Simulation summary

Q: What does DFT (r2SCAN) give for Ca2HfSnN4 (space group P2/m)?
A: The ⟨q_Bader⟩(Ca) is 1.45 e, the ⟨q_Bader⟩(Hf) is 2.42 e, the ⟨q_Bader⟩(Sn) is 2.02 e and the ⟨q_Bader⟩(N) is -1.83 e.

Q: What does r²SCAN+rVV10 give for C20H20N2O6 (space group P-1)?
A: The ⟨q_Bader⟩(C) is 0.37 e, the ⟨q_Bader⟩(H) is 0.13 e, the ⟨q_Bader⟩(O) is -1.22 e and the ⟨q_Bader⟩(N) is -1.34 e.